1. hydroxylated α-Al2O3(0001) (15.3 bridging OH/nm²), Nb atom (bonded to 5 O, and to O of the surface) of intact adsorbed Nb(OEt)5, surface concentration Γ = 0.73 nm⁻²: PBEsol ΔSCF on r²SCAN+rVV10 geometries (remark: not checked against measurements; less sure, as electrons probably drifted into a level that the hole pulls down; less sure for a transition metal in a compound) core-level Nb 3d5/2 binding-energy shift (relative to Nb bonded to 5 O in gaseous Nb(OEt)5) -0.70 eV